r²SCAN on r²SCAN+rVV10 geometries run on hydroxylated (0001) surface of α-Al2O3 with OH coverages of 5.1 nm⁻² (terminal) and 5.1 nm⁻² (bridging), N atom (in C9H17N2Zr; bonded to 2 C and Zr; one of 2 alike) of the adsorbed product of the step O-H* + ZrCp(NMe2)3 → O-Zr(C5H5)(NMe2)2* + HNMe2, coverage 0.73 × 10¹⁴ cm⁻² (remark: the product may have lower forms) finished: ground-state Bader charge of N = -1.31 e, Bader charge of N with the core hole (hole charge included) = -1.21 e, core-hole-induced increase in the adsorbate's Bader electron count (overestimates CT) = 0.08, range (max − min) of N 1s shifts over like atoms in the initial-state approximation = 0.26 eV
r2SCAN run on SrTiO3 in the cubic Pm-3m structure with 2.08% of the O atoms replaced by Cl (1.0×10²¹ cm⁻³), periodic dopants in the neutral charge state, lattice vectors of the r2SCAN-relaxed undoped host, spin-orbit effects omitted (remark: the same calculation in HSE06 missed its lab check; forms that distort the whole host were lower) finished: Fermi level relative to the valence band maximum = 2.544 eV, electron optical mass = 0.744 m_0, Drude plasma frequency = 1.39 eV
RPBE//r²SCAN+rVV10 run on hydroxylated bixbyite In2O3(111), OH_br density = 3.4 nm⁻² (br = bridging), reaction OH* + EtOH → OEt* + H2O (surface group's replacement), cell cross-section 1.78 nm² parallel to the surface (remark: not checked against measurements; the barrier may be largely the molecule's release from another site) finished: forward reaction barrier from the adsorbed state = 0.53 eV, transition-state energy relative to the separated reactants = 0.17 eV, backward barrier, largest climb from a minimum to a saddle = 0.36 eV, energetic span δE, max(Ej − Ei) with state j after state i, desorption included = 0.58 eV
RPBE on rescaled PBEsol geometries run on cubic Pt (Fm-3m), Fe impurity on the (111) surface, hcp-site iron adatoms on the 12.8 Å wide terraces of non-reconstructed vicinal (332), spaced 8.3 Å apart parallel to the close-packed B step with triangular microfacets finished: local magnetic moment on Fe = 3.4 μB